Simulation summary

r2SCAN run on SiBCP in R3m finished: formation energy from the elements = -0.28 eV atom⁻¹
vdW-DF-cx run on ThTeSe2 in Cmcm finished: mass density = 8.15 g cm⁻³, energy relative to the most stable decomposition products = 109 meV atom⁻¹, N(EF) = 0.35 per eV per atom
r2SCAN+rVV10 run on RhAsSe in P2₁3 finished: cell volume per atom = 17.5 Å³/atom
r2SCAN+U run on CsRb₂CoO₄(O₂) in Ibam finished: mass density = 3.86 g cm⁻³, energy relative to the most stable decomposition products = 140 meV atom⁻¹
r2SCAN run on scandium indium gallium sulfide (ScInGa₂S₆) in P3₁, (112̄0) surface plane finished: surface energy = 0.48 J/m2
r2SCAN run on Co2Ti10CN4I3 in P-4m2 finished: mass density = 4.89 g cm⁻³, energy relative to the most stable decomposition products = 112 meV atom⁻¹, cohesive energy = 5.46 eV atom⁻¹, N(EF) = 0.40 per eV per atom
r2SCAN+rVV10 run on LiIn₃GaP₃TeS in C2, (150) surface plane finished: surface energy = 0.71 J/m2
r2SCAN run on Ta₆WMnFe₈Sb₈ in F4̄3m, (110) surface plane finished: surface energy = 1.94 J/m2
r2SCAN run on calcium aluminum silicide (Ca₂Al₃Si₅) in Pm finished: mass density = 2.42 g cm⁻³, energy relative to the most stable decomposition products = 68 meV atom⁻¹, cohesive energy = 4.09 eV atom⁻¹, N(EF) = 0.18 per eV per atom
a learned potential, on a structure that the potential relaxed and DFT didn't run on palladium copper germanide (PdCuGe) in P6̄2m finished: volume after relaxation with a machine-learning interatomic potential instead of DFT = 13.66 Å³/atom, MLFF formation energy E_form of the MLFF-optimised structure without DFT re-optimisation = -0.292 eV atom⁻¹, ML-potential decomposition energy (negative if stable, structure relaxed by the potential and not by DFT) = 43 meV atom⁻¹
Boltzmann equation in PET-MAD, on a structure that the potential relaxed and DFT didn't run on NaGaSi₇P₂ in P2₁/m, temperature: 300 finished: off-diagonal share of the lattice thermal conductivity at 300 K in an MLIP-based BTE calculation = 3.51 %, 4ph share of the total scattering rate of heat-carrying phonons at 300 K (phonon BTE with an ML potential) = 13.2 %, κ-weighted median phonon MFP (MLIP, BTE, 300 K) = 27.9 nm, a-axis lattice thermal conductivity at 300 K (BTE, machine-learned potential) = 9.31 W/m·K, κ_lat along the b axis at 300 K from the phonon Boltzmann equation with a machine-learned potential = 12.56 W/m·K, lattice thermal conductivity κL in the c direction at 300 K from the phonon BTE with a machine learning interatomic potential = 2.39 W/m·K
r2SCAN run on AuSbS₂ in P2₁/c finished: cell volume per atom = 28.6 Å³/atom
r2SCAN, with independent particles run on hexagonal NbSi₂ finished: extinction coefficient κ of the film at a wavelength of 365 nm = 2.60, n (film, λ = 365 nm) = 3.96
DD-RSH-CAM run on VBO4 in I-4 finished: calculated band-gap energy = 6.65 eV
r2SCAN run on Mn2GeTe4 in Pnma finished: cell volume per atom = 29.3 Å³/atom
r2SCAN+rVV10, from the optical spectrum run on indium tin oxide (In₅SnO₈) in F4̄3m finished: Drude plasma frequency = 2.00 eV
r2SCAN run on RbMgAlP2 in P2/m, temperature: 300 finished: κph ∥ c (300 K, BTE, r2SCAN) = 2.44 W/m·K
r2SCAN run on Na7BiMg2HgTeO12 in C2 finished: aa component of the lattice thermal conductivity tensor at 300 K (BTE with r2SCAN force constants) = 1.79 W/m·K, κph(300 K) parallel to b from the Peierls–Boltzmann equation at the r²SCAN level = 1.54 W/m·K, κph ∥ c (300 K, BTE, r2SCAN) = 2.00 W/m·K, phonon mean free path at 50% cumulative lattice thermal conductivity at 300 K (BTE, r2SCAN) = 21.5 nm, κL (avg., isotopically pure, 300 K, r2SCAN-BTE) = 1.80 W/m·K, fractional four-phonon contribution to the inverse lifetime of heat-carrying phonons at 300 K from Boltzmann transport theory at the r2SCAN level = 12.3 %
a learned potential, on a structure that the potential relaxed and DFT didn't run on rhenium nitride (Re₄N) in R3̄m finished: volume after relaxation with a machine-learning interatomic potential instead of DFT = 12.69 Å³/atom, MLFF formation energy E_form of the MLFF-optimised structure without DFT re-optimisation = 0.064 eV atom⁻¹, ML-potential decomposition energy (negative if stable, structure relaxed by the potential and not by DFT) = 78 meV atom⁻¹
r2SCAN run on intermetallic RbAg₂Au₃ in Cmmm, (100) surface plane finished: work function φ = 3.48 eV
HSE06 with spin-orbit coupling where it matters, over all directions run on InGe₂Se in P3m1, carriers: electrons finished: electron band mass = 0.08 m0
PBEsol run on intermetallic LiPdGa in P3̄m1 finished: smallest principal value of the phonon-limited resistivity tensor at 300 K = 7.89 uOhm cm, ratio of the resistivity along the least conductive direction to that along the most conductive = 1.11, ρph(77 K) from Ziman's resistivity formula = 1.46 uOhm cm, temperature coefficient of the phonon-limited resistivity at 300 K = 0.364 % per K, Drude scattering time τ at 300 K = 11.9 fs, plasma frequency (PBEsol) = 6.99 eV
r2SCAN run on CaZn₂OS₂ in P3m1 finished: shear modulus μ = 34 GPa, elastic modulus (E) = 89 GPa
Boltzmann equation in r2SCAN run on lanthanum protactinium oxide (LaPa₇O₁₉) in R3m, temperature: 300 finished: BTE-calculated mean phonon thermal conductivity κph at 300 K using the r²SCAN functional = 4.77 W/m·K, lowest directional κL at 300 K (r2SCAN) = 3.24 W/m·K, r2SCAN anisotropy ratio (max/min) of the lattice thermal conductivity κL at 300 K = 1.7, mean fractional phonon linewidth ⟨Γ/ω⟩ at T = 300 K from r²SCAN = 2.8 %, ratio of coherence conductivity κc to total lattice thermal conductivity κL at 300 K (BTE with the r2SCAN functional) = 18.27 %
r2SCANh run on zinc titanium oxide (ZnTi₃O₇) in R3 finished: optical dielectric constant = 5.06, min. optical phonon freq. (Γ point) = 140 cm^-1, highest zone-centre vibrational frequency including the LO shift = 873 cm^-1
PBEsol run on PbHgS2 in C2/m finished: B0 = 39 GPa
r2SCAN run on potassium tungsten oxide (K₁₂WO₆) in P2₁/c finished: lowest of the three principal plasma energies = 0.15 eV, second-highest principal plasma energy divided by the highest = 1, fraction of incident solar radiation absorbed by a flat surface = 38 %, light transmittance τv of a layer of thickness 10 nm under daylight illumination = 97 %, Q_LSP (−ε′/ε″) at 633 nm = 5.22, reflectance R at λ = 633 nm = 80 %
r2SCAN run on lithium platinum silicide (Li₂PtSi) in F4̄3m finished: shear modulus μ = 52 GPa, elastic modulus (E) = 136 GPa
r2SCAN run on NaAl3O6H2 in R-3m finished: formation energy from the elements = -2.57 eV atom⁻¹
HSE06 run on Al₅O₃(PO₄)₃ in C2 finished: calculated band-gap energy = 6.86 eV
Boltzmann equation in PET-MAD, on a structure that the potential relaxed and DFT didn't run on Cs₂TlCuTiTe₄ in P2₁2₁2₁, temperature: 300 finished: Tr(κL)/3 at 300 K (BTE, ML interatomic potential) = 0.22 W/m·K, largest principal value of the lattice thermal conductivity tensor at 300 K (machine learning interatomic potential, phonon BTE) = 0.31 W/m·K, Boltzmann-transport lattice thermal conductivity κl along the poorest-conducting direction at 300 K from a machine-learned force field = 0.17 W/m·K, lattice thermal conductivity anisotropy ratio κ_max/κ_min at 300 K (BTE, machine-learned potential) = 1.76, average lattice thermal conductivity without isotope scattering at 300 K from the Boltzmann transport equation with a machine-learned interatomic potential = 0.23 W/m·K, mode-averaged relative phonon linewidth ⟨Γ/ω⟩ (MLFF + BTE, 300 K) = 5.38 %
r2SCAN run on HfN in P63/mmc finished: mass density = 13.75 g cm⁻³, energy relative to the most stable decomposition products = -61 meV atom⁻¹, cohesive energy = 7.49 eV atom⁻¹, N(EF) = 0.10 per eV per atom; vs experiment: HfN (NaCl type, Fm-3m): cohesive energy = 7.99 eV per atom; HfN (fcc, Fm-3m): density = 13.94 g/cm³